Computed values

Task: estimate the PBEsol result for wurtzite AlN with Be on 12.5% of the cation sites and Zr on 12.5% of the cation sites (stress-free, one quasi-random Al36Be6Zr6N48 cell, single domain) (remark: the same calculation in r2SCAN+rVV10 missed its lab check; linear only in small strains).
Answer: piezoelectric constant d31 -5.6 pm/V and piezoelectric constant d15 -2.6 pm/V

Task: estimate the r2SCAN result for polar orthorhombic ZrO2 (space group Pca2_1) with 9.38% of the cations replaced by Al and 9.38% by V (σ = 0, Zr26Al3V3O64 SQS (one configuration), monodomain, direction 1 = longest axis, direction 3 = +P defined from the fluorite structure) (remark: not checked against measurements; the polar phase is strongly distorted; uncertain, as one strain is very soft).
Answer: piezoelectric constant d31 -59.9 pm/V, piezoelectric constant d32 6.5 pm/V, piezoelectric constant d15 -129.5 pm/V and piezoelectric constant d24 28.5 pm/V

Q: What does HSE06 give for ZrO2:Mg (Pca2₁, 9.38% cation-site substitution, 4.69% of O sites vacant for charge balance) (σ = 0, Zr29Mg3O61 SQS (one configuration), monodomain, direction 1 = longest axis, direction 3 = +P defined from the fluorite structure) (remark: not checked against measurements; a more distorted form of the stress-free polar phase is lower)?
A: The piezoelectric constant d31 is -0.5 pm/V, the piezoelectric constant d32 is -2.2 pm/V, the piezoelectric constant d15 is 1.5 pm/V and the piezoelectric constant d24 is 12.8 pm/V.

Q: What does LDA give for wurtzite GaN alloyed with B at 20.8% of the cation sites (stress-free, Ga38B10N48 SQS supercell, one configuration, monodomain) (remark: the same calculation in r2SCAN+rVV10 missed its lab check)?
A: The piezoelectric constant d31 is -0.4 pm/V and the piezoelectric constant d15 is -2.6 pm/V.

Task: estimate the PBEsol result for Pca2₁ Hf0.5Zr0.5O2 with 6.25% V on cation sites and 3.12% N on anion sites (σ = 0, Hf15Zr15V2O62N2 SQS (one configuration), monodomain, direction 1 = longest axis, direction 3 = +P defined from the fluorite structure) (remark: not checked against measurements).
Answer: piezoelectric constant d31 -6.6 pm/V, piezoelectric constant d32 -2.7 pm/V, piezoelectric constant d15 -6.8 pm/V and piezoelectric constant d24 8.3 pm/V

Task: estimate the r2SCAN result for orthorhombic Pca2_1 Hf0.5Zr0.5O2 with Gd and Ce on 12.5% and 6.25% of the cation sites and compensating V_O on 3.12% of the O sites (σ = 0, Hf13Zr13Gd4Ce2O62 SQS (one configuration), monodomain, direction 1 = longest axis, direction 3 = +P defined from the fluorite structure) (remark: not checked against measurements; the polar phase is strongly distorted; a more distorted form of the stress-free polar phase is lower).
Answer: piezoelectric constant d31 6.7 pm/V, piezoelectric constant d32 -1.9 pm/V, piezoelectric constant d15 1.6 pm/V and piezoelectric constant d24 16.6 pm/V

Q: What does LDA give for Hf0.5Zr0.5O2:Er (Pca2₁, 18.8% cation-site substitution, 4.69% of O sites vacant for charge balance) (σ = 0, Hf13Zr13Er6O61 SQS (one configuration), monodomain, direction 1 = longest axis, direction 3 = +P defined from the fluorite structure) (remark: not checked against measurements; the polar phase is strongly distorted; a more distorted form of the stress-free polar phase is lower)?
A: The piezoelectric constant d31 is 13.9 pm/V, the piezoelectric constant d32 is -4.8 pm/V, the piezoelectric constant d15 is 2.8 pm/V and the piezoelectric constant d24 is 15.3 pm/V.

Task: estimate the r2SCAN+rVV10 result for Pca2_1 Hf0.5Zr0.5O2:Si with 6.25% Si on the cation sublattice and 3.12% uncompensated O vacancies on the O sublattice (σ = 0, Hf15Zr15Si2O62 SQS (one configuration), monodomain, direction 1 = longest axis, direction 3 = +P defined from the fluorite structure) (remark: not checked against measurements; the polar phase is strongly distorted; uncertain, as one strain is very soft).
Answer: piezoelectric constant d31 -3.6 pm/V, piezoelectric constant d32 -1.0 pm/V, piezoelectric constant d15 -4.5 pm/V and piezoelectric constant d24 9.3 pm/V